DFT results

When diffusion of the interstitial O along the Σ5 (310)[001] symmetric tilt grain boundary in L12 Al3Sc is calculated with RPBE (remark: not checked against measurements), the segregation energy from the same defect in bulk Al3Sc (negative if bound) is -0.81 eV.
When a free-standing (011) film of 8 cation layers cut from polar orthorhombic (Pca21) HfO2 (polar axis c, with 1 × (F⁻ added on the positive face and O replaced by F on the negative face) per 37 Å² cell) is calculated with PBEsol on r2SCAN+rVV10 geometries (remark: not checked against measurements; rough, as the bare film leaves this phase), the energy change from the bare film (per pair of charges put on the faces, taking up HF and giving off H2O, negative if favorable) is -1.889 eV.